First-principles data

a (100)-oriented Ti3La6O5Se9 surface (C2/m) (outermost layer LaSe2, subsurface La) was studied in r2SCAN, where its work function equals 2.16 eV.
a (10-11)-oriented Pb2Ti6O surface (P-3m1) (outermost layer half a layer of Pb, subsurface Ti) was studied in r2SCAN, where its work function equals 3.52 eV.
a (100)-oriented Ni4La3Si4 surface (Immm) (outermost layer Ni4La3Si4, subsurface Ni4La3Si4) was studied in r2SCAN, where its work function equals 3.48 eV.
a (010)-oriented FeMn2Sr8N8 surface (C2/m) (outermost layer FeMn2Sr8N8, subsurface FeMn2Sr8N8) was studied in r2SCAN, where its work function equals 2.65 eV.
a (001)-oriented FeWB surface (Pnma) (outermost layer Fe, subsurface B) was studied in r2SCAN, where its work function equals 4.28 eV.
Within r2SCAN, a (010)-oriented Sn6NiDy2 surface (Cmmm) (outermost layer Dy, subsurface Sn) is found to have a work function of 2.71 eV.
Within r2SCAN, a (20-1)-oriented Rh2CrTe4 surface (C2/m) (outermost layer Te, subsurface Rh) is found to have a work function of 4.68 eV.
The (311) surface of HoIr2 (Fd-3m) (ending in half a plane of Ir over Ho) was studied in r2SCAN, where its work function equals 4.05 eV.